Ca₄Sr₃, thin film exposing the (101) face, film thickness ~9 Å, {710}-oriented with respect to the parent cubic axes, Y in place of the outermost Ca by HSE -> calculated E_gap 0.00 eV
hexagonal Ge₂Ni₆Si (space group P6̄2m, no. 189), (101̄0) surface plane, film 22.2 angstroms in thickness by GGA-PBEsol -> calculated E_gap 0.00 eV
MoIr2 (space group I41/amd), (001) surface, 5.8 Å film by HLE17 -> calculated E_gap 0.00 eV
Y2Fe2In (space group P2/m) by LDA -> calculated E_gap 0.00 eV
FeO₂Pt, thin film exposing the (112̄0) face, thickness t ≈ 8 Å (ordered-cell indices), Ni substitution at the outermost Fe sites by HSE -> calculated E_gap 0.00 eV
tetragonal CsHgNaTe₂ (space group I4̄m2, no. 119), (100) surface plane, film 11.9 angstroms in thickness by LDA -> calculated E_gap 0.52 eV
Hf4CN (space group Cmmm), (010) surface, 11.3 Å film by r²SCAN -> calculated E_gap 0.00 eV
tetragonal Al₃Co (space group P4₂/mnm, no. 136), (100) surface plane, film 6.2 angstroms in thickness by HSE -> calculated E_gap 0.00 eV
Cd4SSe2Te (space group I-42m), (100) surface, 12.2 Å film by HISS (remark: doubtful: the cell's symmetry or starting geometry may have kept it from a lower structure) -> calculated E_gap 1.30 eV
tetragonal InAs (indium monoarsenide) (space group P4₂/mnm, no. 136), (001) surface plane, film 8.6 angstroms in thickness by PBEsol+D3(BJ) -> calculated E_gap 0.75 eV [experiment: bulk InAs (F-43m): band gap 0.35 eV (298 K)]
ullmannite-type BiIrTe by M06-HF -> calculated E_gap 4.98 eV
tetragonal NbPd₂ (space group I4/mmm, no. 139), (110) surface plane, film 7.1 angstroms in thickness by SCAN+rVV10 -> calculated E_gap 0.00 eV